{"formula": "hexagonal LaAl5", "sg": "#191", "xc": "r2SCAN meta-GGA", "rms Fermi velocity [10⁵ m/s]": 7.34, "ωp,a [eV]": 5.67, "b-axis plasma frequency [eV]": 5.67, "ωp (E ∥ c) [eV]": 6.28}